First-principles data

cubic aluminum antimonide, temperature: 300, bands: hse06, carriers: electrons, doping: 19 by phonons at Γ and the response to a field (r2SCAN+rVV10) -> static permittivity entered in the AMSET transport calculation 11.4, effective phonon energy for polar optical scattering 42 meV
ScSbTe3 [Pnma] by phonons at Γ and the response to a field (r2SCAN+rVV10) -> static permittivity entered in the AMSET transport calculation 26.7, effective phonon energy for polar optical scattering 13 meV
Mo2RbO4 [P1], temperature: 900, bands: hse06, carriers: electrons, doping: 19 by phonons at Γ and the response to a field (r2SCAN) -> static permittivity entered in the AMSET transport calculation 31.2, effective phonon energy for polar optical scattering 31 meV
koechlinite (MoBi2O6), temperature: 900, bands: hse06, carriers: electrons, doping: 19 by phonons at Γ and the response to a field (r2SCAN) -> static permittivity entered in the AMSET transport calculation 40.4, effective phonon energy for polar optical scattering 47 meV
boron nitride [P63/mmc], temperature: 300, bands: hse06, carriers: holes, doping: 19 by phonons at Γ and the response to a field (r2SCAN) -> static permittivity entered in the AMSET transport calculation 5.0, effective phonon energy for polar optical scattering 137 meV
marcasite-type ruthenium diarsenide [Pnnm] by phonons at Γ and the response to a field (r2SCAN) -> static permittivity entered in the AMSET transport calculation 31.7, effective phonon energy for polar optical scattering 36 meV
SnBi2Te4 [R-3m], temperature: 600, bands: hse06, carriers: holes, doping: 19 by phonons at Γ and the response to a field (r2SCAN+rVV10) -> static permittivity entered in the AMSET transport calculation 96.4, effective phonon energy for polar optical scattering 16 meV
BiAu3La3Sb3 [R3c], temperature: 900, bands: hse06, carriers: holes, doping: 19 by phonons at Γ and the response to a field (r2SCAN) -> static permittivity entered in the AMSET transport calculation 30.3, effective phonon energy for polar optical scattering 13 meV
silver diphosphide [P21/c], temperature: 600, bands: hse06, carriers: holes, doping: 19 by phonons at Γ and the response to a field (r2SCAN) -> static permittivity entered in the AMSET transport calculation 13.5, effective phonon energy for polar optical scattering 16 meV
Cu3CsS2 [P-3m1], temperature: 900, bands: hse06, carriers: holes, doping: 19 by phonons at Γ and the response to a field (r2SCAN) -> static permittivity entered in the AMSET transport calculation 6.5, effective phonon energy for polar optical scattering 12 meV
SnGeTe2 [R3m] by phonons at Γ and the response to a field (r2SCAN+rVV10) -> static permittivity entered in the AMSET transport calculation 29.5, effective phonon energy for polar optical scattering 20 meV
HgTe6 [C2], temperature: 300, carriers: electrons, doping: 19 by phonons at Γ and the response to a field (r2SCAN+rVV10) -> static permittivity entered in the AMSET transport calculation 43.1, effective phonon energy for polar optical scattering 11 meV
K2SnSbCl [P3m1], temperature: 300, bands: hse06, carriers: electrons, doping: 19 by phonons at Γ and the response to a field (r2SCAN+rVV10) -> static permittivity entered in the AMSET transport calculation 8.7, effective phonon energy for polar optical scattering 22 meV
Cd4Sb3As [P21], temperature: 600, bands: hse06, carriers: holes, doping: 19 by phonons at Γ and the response to a field (r2SCAN+rVV10) -> static permittivity entered in the AMSET transport calculation 29.7, effective phonon energy for polar optical scattering 10 meV
Cu2SiTe2Se [Cmc21] by phonons at Γ and the response to a field (r2SCAN) -> static permittivity entered in the AMSET transport calculation 14.4, effective phonon energy for polar optical scattering 31 meV
molybdic oxide [R-3], temperature: 900, bands: hse06, carriers: electrons, doping: 19 by phonons at Γ and the response to a field (r2SCAN) -> static permittivity entered in the AMSET transport calculation 14.9, effective phonon energy for polar optical scattering 77 meV
AgCuAsP3 [P21/c] by phonons at Γ and the response to a field (r2SCAN+rVV10) -> static permittivity entered in the AMSET transport calculation 16.5, effective phonon energy for polar optical scattering 10 meV
NbTe3Br [C2/c], temperature: 600, bands: hse06, carriers: electrons, doping: 19 by phonons at Γ and the response to a field (r2SCAN+rVV10) -> static permittivity entered in the AMSET transport calculation 12.3, effective phonon energy for polar optical scattering 10 meV
HgCu2O2 [P41212], temperature: 600, bands: hse06, carriers: holes, doping: 19 by phonons at Γ and the response to a field (r2SCAN+U) -> static permittivity entered in the AMSET transport calculation 9.8, effective phonon energy for polar optical scattering 31 meV
sulvanite-type copper tantalum telluride, temperature: 300, bands: hse06, carriers: electrons, doping: 19 by phonons at Γ and the response to a field (r2SCAN+rVV10) -> static permittivity entered in the AMSET transport calculation 9.2, effective phonon energy for polar optical scattering 17 meV
Sn2TeS [Pmn21], temperature: 900, bands: hse06, carriers: holes, doping: 19 by phonons at Γ and the response to a field (r2SCAN+rVV10) -> static permittivity entered in the AMSET transport calculation 32.5, effective phonon energy for polar optical scattering 21 meV
Zn2MgN2 [P-3m1] by phonons at Γ and the response to a field (r2SCAN) -> static permittivity entered in the AMSET transport calculation 31.6, effective phonon energy for polar optical scattering 63 meV
Ca2Pb [Pnma], temperature: 600, bands: hse06, carriers: electrons, doping: 19 by phonons at Γ and the response to a field (r2SCAN) -> static permittivity entered in the AMSET transport calculation 25.5, effective phonon energy for polar optical scattering 17 meV
TlCuO [I4/m] by phonons at Γ and the response to a field (r2SCAN+U) -> static permittivity entered in the AMSET transport calculation 11.5, effective phonon energy for polar optical scattering 20 meV
ZnCuLuAsP [P3m1], temperature: 900, bands: hse06, carriers: electrons, doping: 19 by phonons at Γ and the response to a field (r2SCAN) -> static permittivity entered in the AMSET transport calculation 25.3, effective phonon energy for polar optical scattering 27 meV
Ga2SbP [I-42d], temperature: 600, carriers: electrons, doping: 19 by phonons at Γ and the response to a field (r2SCAN+rVV10) -> static permittivity entered in the AMSET transport calculation 13.8, effective phonon energy for polar optical scattering 39 meV
Ba4PdAs2 [I-42d], temperature: 600, bands: hse06, carriers: electrons, doping: 19 by phonons at Γ and the response to a field (r2SCAN+rVV10) -> static permittivity entered in the AMSET transport calculation 26.7, effective phonon energy for polar optical scattering 16 meV
marcasite-type ruthenium diphosphide [Pnnm] by phonons at Γ and the response to a field (r2SCAN) -> static permittivity entered in the AMSET transport calculation 28.5, effective phonon energy for polar optical scattering 49 meV
Sn2GeTe3 [Pnma] by phonons at Γ and the response to a field (r2SCAN) -> static permittivity entered in the AMSET transport calculation 24.6, effective phonon energy for polar optical scattering 16 meV
Hg4As3P5 [P1], temperature: 600, bands: hse06, carriers: holes, doping: 19 by phonons at Γ and the response to a field (r2SCAN+rVV10) -> static permittivity entered in the AMSET transport calculation 17.3, effective phonon energy for polar optical scattering 10 meV
CsGaP2 [P212121] by phonons at Γ and the response to a field (r2SCAN) -> static permittivity entered in the AMSET transport calculation 9.4, effective phonon energy for polar optical scattering 18 meV
MgSb2Te4 [R-3m] by phonons at Γ and the response to a field (r2SCAN+rVV10) -> static permittivity entered in the AMSET transport calculation 72.3, effective phonon energy for polar optical scattering 19 meV